First-principles data

Compound	Space group	Theory	Volume [Å³/atom]
K2Zr2Sn2O7	P-3	r2SCAN	20.6
BeSiF6	Imm2	r2SCAN	11.3
Sc3Zr3CuPb2	P-62m	PBE	22.5
LiBa2AgPo4	P-4m2	r²SCAN+rVV10	33.6
Na2Li2CaP2	R-3m	r²SCAN+rVV10	19.3
Cs3BaF5	Amm2	r2SCAN	25.6
Li3MgZrN3	R3m	r2SCAN	10.1
CaMg2Cd	Cmcm	r2SCAN	26.3
NiRuIr2	I4/mmm	r2SCAN	13.2
Ta2AuBe2	P4/mbm	r2SCAN	13.5
RuPd6Pt9P2	C2/m	r2SCAN	14.9
Ta6BeSn2	P-62m	r2SCAN	17.9
SnSiP	P-3m1	optB86b-vdW	22.4
Rh4Ge4As2S7	Cmc21	PBEsol	17.0
Sr8Al12O21Te2	Cm	r2SCAN	18.6
La4Ru3	I-43d	r2SCAN	24.9